TaN (P-6m2, No. 187), diffusion of interstitial I, at rest I takes a site of N and pushes that atom out, at the highest saddle for diffusion within the (001) plane, I next to 4 N and 4 Ta, host N/Ta displaced off the lattice sites by DFT-r2SCAN → q_Bader(I) -0.12 e, V_Bader(I) 17.0 Å3